Simulation summary

r2SCAN meta-GGA gives the (011) face of V₅InC₂ (Immm, orthorhombic) a γ_surf of 2.11 J m-2.
r2SCAN meta-GGA gives the (111̄) face of Mg₁₆Hf₇TaO₃₂ (C2/m, monoclinic) a γ_surf of 1.28 J m-2.